Calculated properties

## NaCaBN2 (I-4m2)
r²SCAN results
magnetic moment: 0.00 μB per atom

## Ti3GeO8 (Cmmm)
r²SCAN results
shear modulus: 125 GPa
Young's modulus: 320 GPa

## ZrNb2Fe9 (P3m1, no. 156)
r²SCAN results
magnetic moment: 1.69 μB per atom

## Sc3InO (Pm-3m), (100) surface
r²SCAN results
remark: on the Sc2O side of (100), next to Sc
energy of N2's fragments side by side in r2SCAN: -5.89 eV